DFT results

Crystal & Space group & Case & Theory & Remark & Result \\
\hline
TiAl3 & I4/mmm & Rh on Ti's site & r²SCAN & not checked against measurements & dissolution energy of Rh with elemental bulk Rh and Ti as reference states -0.11 eV \\
hexagonal molybdenum phosphide (MoP) & P$\bar{6}$m2, hexagonal & Cd incorporated on the Mo sublattice (Cd$_{\mathrm{Mo}}$) & optB86b-vdW on r2SCAN geometries & not checked against measurements & dissolution energy of Cd with elemental bulk Cd and Mo as reference states 3.67 eV \\
W_i in amorphous LaAlO$_3$ & - & charge +6, Fermi level at mid-gap, mean over cells' lowest sites & r²SCAN & not checked against measurements; a learned potential made the glass & insertion energy relative to bulk W 2.11 eV; solution energy with a gas-phase W atom as reference -5.82 eV \\
Ag & Fm-3m & Co on Ag's site & r²SCAN & not checked against measurements & heat of solution of Co from bulk cobalt 1.02 eV \\
Sn_i in amorphous HfO$_2$ & - & charge +4, Fermi level at mid-gap, mean over cells' lowest sites & PBEsol on r2SCAN geometries & not checked against measurements; a learned potential made the glass & insertion energy relative to bulk Sn 1.99 eV; solution energy with a gas-phase Sn atom as reference -1.58 eV \\
trigonal diniobium nitride (Nb$_2$N) & P$\bar{3}$1m, trigonal & Pt incorporated on the Nb sublattice (Pt$_{\mathrm{Nb}}$), rich limits set by the pure elements or spontaneous vacancies, ignoring other compounds & PBEsol on r2SCAN geometries & not checked against measurements & solution energy of Pt under Nb-rich conditions, relative to bulk Pt 2.52 eV; solution energy of Pt under N-rich conditions, relative to bulk Pt 0.91 eV \\
hexagonal palladium silicide (Pd$_2$Si) & P$\bar{6}$2m, hexagonal & Li incorporated on the Pd sublattice (Li$_{\mathrm{Pd}}$), the lowest of the inequivalent sites & optB86b-vdW on r2SCAN geometries & not checked against measurements & dissolution energy of Li with elemental bulk Li and Pd as reference states -0.01 eV \\
a-Y$_2$O$_3$ & - & one He atom, at one cell's lowest site, centred 1.78 Å from the nearest atom of the undisturbed glass, closest contact He to O 2.42 Å & rev-vdW-DF2 on r2SCAN+rVV10 geometries & not checked against measurements; a learned potential made the glass; bonds of the glass change; counted from a lower form of the glass & E(host + dissolved gas) − E(host) − E(free gas) 0.28 eV \\